DFT results

Within the study of adsorption in the RPA (on RPBE's orbitals and r2SCAN+rVV10's structures), the (10-10) surface of CsCdBr3 (P63/mmc) (sites: 1) is found to have an adsorption energy of H2O in the random phase approximation of -0.39 eV.